Simulation summary

(101) surface of α-cristobalite SiO2 with a single-silanol density of 4.9 nm⁻², etch step (*O)2SnF2 + HCl(g) → (*O)SnClF2 + *OH (HCl breaking the Sn-O back bond; once the site has reacted with 1 HF; Sn in place of the reacting Si atom; the site also has a dative bond to *OH), 1.63 nm² cell; HSE06-D3(BJ)//r2SCAN+rVV10; computed energy gap E_g of the thin slab with its surface states prior to the reaction: 6.09 eV; E_HOMO − E_vac of the slab before reaction: -9.29 eV; vacuum-referenced lowest unoccupied eigenvalue of the slab prior to the step: -3.20 eV
amorphous HfO2 film surface with an areal OH density of 6.7/nm², reaction O-H* + HfCp(NMe2)3 → O-Hf(C5H5)(NMe2)2* + HNMe2 (HfCp(NMe2)3 = (cyclopentadienyl)tris(dimethylamido)hafnium) at a full inhibitor layer of butanethiol (bound by BuSH + OH* → C4H9S* + H2O; 3.3 per nm²), 1.19 nm² cell, gas at 10 Pa; transition-state theory on ωB97M-V//r2SCAN+rVV10 (remark: not checked against measurements; one patch of a glass that a learned potential made; with estimated vibrations); common logarithm of the net per-site reaction rate in s⁻¹ at 150 °C, competition from other reactions ignored: -12.5; common logarithm of the net per-site reaction rate in s⁻¹ at 250 °C, competition from other reactions ignored: -10.8; common logarithm of the net per-site reaction rate in s⁻¹ at 350 °C, competition from other reactions ignored: -9.6
one N atom replacing one O atom in amorphous In-Ga-Zn oxide (In:Ga:Zn atomic ratio 3:2:1), at an O site originally bonded to Ga at 1.91 Å, In at 2.17 Å, In at 2.21 Å, Zn at 2.24 Å; HISS (remark: a learned potential made the glass; not checked against measurements, and a related check on crystals missed; one site in one model); energy of the oxygen vacancy filling reaction with half a molecule of N2 (defect charge 0 unfilled and -1 filled, Fermi level at the conduction band minimum, negative if favoured): -0.83 eV; energy of the oxygen vacancy filling reaction with half a molecule of N2 (defect charge +2 unfilled and -1 filled, Fermi level at the conduction band minimum, negative if favoured): -0.72 eV
bare TiN(100), reaction [C4H7O]* + Ru(dmbd)(CO)3 → [C4H7O]Ru(dmbd)(CO)2* + CO (Ru(dmbd)(CO)3 = tricarbonyl(2,3-dimethylbutadiene)ruthenium) at a full inhibitor layer of butanal (bound by butanal → C4H7O* + ½ H2; 5.6 per nm²), less one molecule per cell,, 1.78 nm² cell, gas at 10 Pa; transition-state theory on r2SCAN+rVV10 (remark: not checked against measurements; from a constrained structure, not a true saddle; its electronic state is in doubt; the final products' energy is unknown; with estimated vibrations); common logarithm of the net per-site reaction rate in s⁻¹ at 150 °C, competition from other reactions ignored: -40.9; common logarithm of the net per-site reaction rate in s⁻¹ at 250 °C, competition from other reactions ignored: -33.8; common logarithm of the net per-site reaction rate in s⁻¹ at 350 °C, competition from other reactions ignored: -28.9
a-InZnO (In:Zn = 1:1), Zn atom (bonded to 4 O; 3.54 Å from the defect) at interstitial H (charge -1; as H on metal; nearest metals In at 1.8 Å, In at 2.0 Å, In at 2.9 Å, In at 2.9 Å and In at 3.0 Å); HSE06 on r2SCAN geometries (remark: such values missed their lab check; a learned potential made the glass; usually not the lowest form at this charge; the sign means little, as η is near 1); zinc-67 quadrupolar coupling C_Q: 15.1 MHz
β-Si3N4 in No. 176, substitutional Sb on the Si site (Sb_Si), net spin 1 μB at charge 0 and 0 μB at charge -1, in a metastable form at charge -1; HISS (remark: one charge is never the lowest (negative U)); mass-weighted lattice relaxation ΔQ between the 0 and -1 charge states: 2.48 amu^½ Å; maximum atomic displacement between charge states 0 and -1: 0.28 Å
wurtzite Al0.75Sc0.25N with As on 4.17% of the anion sites, stress-free, one quasi-random Al36Sc12N46As2 cell; GGA-PBEsol (remark: not checked against measurements); a-axis lattice constant: 3.260 Å; c-axis length: 5.038 Å
RuAl (CsCl structure) Σ3 (111)[1-10] STGB containing Mn substituted for Ru, 6.49 solute atoms per nm²; GGA-PBEsol; Mn impurity moment: 2.62 μB
CH3C(CH2)NC(CH3)N/Cu(111) adsorption system; rev-vdW-DF2 (remark: this method missed its lab check); formation energy w.r.t. CH4(g) + NH3(g) + H2(g): 5.87 eV
short-circuited Ru(0001)/Hf0.5Zr0.5O2(111)/Ru(0001) capacitor with a polar Pca2_1 film, 6 cation planes thick, ordered alloy, hcp Ru strained to fit the film, abrupt single-domain model, polarization counted from cubic fluorite, with 1/2 O removed for each outermost cation at its top interface, polarized away from the top interface; RPBE on r2SCAN+rVV10 geometries (remark: not checked against measurements); change in electron barrier height at the top interface relative to the stoichiometric interface: -0.20 eV
In-Ga-Zn oxide (amorphous, 2:1:2 metal atomic ratio), O atom (neighbours In at 2.09 Å (which has 5 O), In at 2.12 Å (4 O), In at 2.23 Å (6 O), In at 2.47 Å (7 O); 2.52 Å from the defect) at an O vacancy (charge 0; the missing O was bonded to 3 In; nearest metals In at 1.8 Å, In at 1.9 Å, In at 2.5 Å, In at 3.2 Å and Zn at 3.5 Å); r²SCAN (remark: not checked against measurements; a learned potential made the glass; with the core hole its sign may differ); initial-state chemical shift of the O 1s binding energy from its mean in the defect-free film: 0.53 eV; initial-state O 1s core-level shift (CLS) from the same atom's binding energy in the pristine structure: 0.35 eV
fourth transition state in the aqueous cleavage of the Si-N bond of Si(NHSiH3)2(NH2)-NH2 (a cluster model of silicon nitride) by acid hydrolysis with H3O⁺, 3 further explicit waters, etchant at 1 mol/L, associative path; at this point: Si-N breaks; ωB97M-V/SMD//B3LYP-D4; Si–N(leaving group) Wiberg bond index: 0.14; q_IAO(central Si): 1.79 e; IAO atomic charge on the departing N atom: -0.82 e
the reaction H2O* + O* → 2 OH* on Al-terminated Al3Ta(110); r2SCAN+rVV10//rev-vdW-DF2 (remark: the same calculation in rev-vdW-DF2 missed its lab check); E_a relative to separately adsorbed reactants: 0.28 eV
wurtzite AlN, O–vacancy complex (O_N–V_Al), charge 0, spin 1, about Cs symmetry, nucleus: Al with 4 N at 1.83 to 1.92 Å, 4.54 Å from the atom with the most spin; HSE06 (remark: the isotropic part lacks core polarization); principal ²⁷Al hyperfine coupling of smallest magnitude: -3.56 MHz; intermediate-magnitude principal component of A(²⁷Al): -4.92 MHz; principal ²⁷Al hyperfine coupling of largest magnitude: -4.92 MHz
reaction Ru(cyclo[C(CH2)CHCHCHCH])(MeCp)* → Ru(MeCp)* + cyclo[C(CH2)CHCHCHCH]* on Ru(0001); optB88-vdW//rev-vdW-DF2 (remark: this method puts whole depositions too far uphill); reaction energy with each species adsorbed separately: -0.96 eV
gas-phase dissociation WF5(OtBu) → WF4(OtBu) + F; PBE0-D3(BJ)//ωB97X-D3(BJ) (remark: not checked against measurements); bond dissociation energy (BDE) at 0 K: 5.01 eV
the bcc Mo(110) / 7.1 C atoms per nm² / bcc Mo(110) junction, listed from the bottom up, close-packed rows parallel; r²SCAN (remark: this method missed its lab check; an idealized interface); work of separation at the weakest cut: 5.27 J m⁻²
amorphous Al2O3 film surface with an areal OH density of 7.2/nm², tricarbonyl(cycloheptatriene)molybdenum adsorbed on a full inhibitor layer of ethanol (bound by EtOH + OH* → C2H5O* + H2O; 5.4 per nm²), 1.11 nm² cell; r2SCAN+rVV10 (remark: not checked against measurements; one patch of a glass that a learned potential made; the slab has a lower form); adsorption energy for molecular (undissociated) adsorption, negative if favorable: -0.68 eV
gas-phase reaction LiEt → Li + Et; PBE0-D3(BJ) (remark: not checked against measurements); bond strength as the dissociation enthalpy at T = 298 K: 146.8 kJ mol⁻¹; entropy change of the reaction at 298 K and 1 bar: 122 J/(mol K)
c-Si, In-vacancy complex (In_Si–V_Si), in its lowest form at each charge; DD-r2SCAN (remark: the spin is unsure); minimum eigenvalue of the elastic dipole tensor P(q = -1), electron chemical potential at the VBM (positive for a defect that expands the host): -18.9 eV; median eigenvalue of P_ij for q = -1 and E_F = E_v (positive = lattice expansion): -1.2 eV; P_1 in the -1 charge state for E_F = E_v (elastic dipole principal values ordered P_1 ≥ P_2 ≥ P_3, positive for dilatation of the crystal): -1.2 eV
SiBr3CH3* → SiBr2CH3* + Br* on the Si-terminated NbSi2(10-12) surface; RPBE//rev-vdW-DF2 (remark: the surface itself rearranges; the reactant is unbound in this method, so this means little); activation energy from the adsorbed reactant: 0.56 eV
intermetallic Al3V in No. 139, 0.2 at.% excess Al, D022 structure; RPBE + dilute-defect thermodynamics (remark: the same calculation in r2SCAN missed its lab check on diffusion in compounds; uses lower magnetic states in which it wasn't relaxed); effective activation energy for V-vacancy-mediated diffusion in the basal plane at 300 °C (formation + migration): 3.46 eV; total effective activation energy Q for diffusion perpendicular to the c axis by the Al antisite/vacancy defect pair at 300 °C, sum of formation and migration terms: 3.70 eV; total effective activation energy Q for diffusion perpendicular to the c axis by the V antisite/vacancy defect pair at 300 °C, sum of formation and migration terms: 5.56 eV
gas-phase reaction RuO4 + cyclo[NHSiH2NHSiH2] → RuO3(cyclo[NSiH2NHSiH2])(OH), second reactant: a molecular model of a silazane ring of two Si; surface modeled: silicon nitride; ωB97X-D3(BJ) (remark: a structure keeps a stray imaginary mode); length of the reacting H–N bond in the second reactant: 1.00 Å; Mayer bond order of the second reactant's reacting hydrogen–nitrogen bond: 0.96
hydrogenated amorphous silicon carbonitride (SiCN:H) with 39% H (modelled as Si36N22C28H54), reaction Si-C + H2S → Si-SH + H-C of one molecule with one Si-C bond, at one 1.89 Å bond picked for a low transition state and for a low product, with the attacked Si bonded to 1 H, 1 N and 2 C, and the leaving C to 1 H and 3 Si at angles of 90°, 110° and 146° to the bond; r2SCAN+rVV10 (remark: not checked against measurements; the glass is a bond-switching model); reactant complex energy with respect to the isolated molecule and the empty glass: -0.46 eV